amorphous SiO2 capacitor with TiN(001) electrodes and 1.7 excess O atoms per nm², Ti atom (bonded to 1 O at 1.84 Å and 5 N at 2.10 to 2.22 Å; bonded to the added O; in the electrode's outer plane) at interstitial O (1.8 Å into the amorphous SiO2 from the electrode's outer plane) in a stack; LAK ΔSCF on r2SCAN geometries (remark: atoms' shifts narrowly missed their lab check; one small model of the interface); E_B(Ti 2p, with defect) − E_B(Ti 2p, same atom without defect): 0.63 eV